Computed values

## CuHf3N4 (Pm-3m, #221)
DFT (PBEsol) results
bulk elastic modulus: 276 GPa

## ZrAuGe (P-6m2)
DFT (PBEsol) results
bulk elastic modulus: 139 GPa

## RbAlC2O6 (R-3)
DFT (PBEsol) results
bulk elastic modulus: 64 GPa

## Hf3ZrCN3 (P4/mmm)
DFT (PBEsol) results
bulk elastic modulus: 270 GPa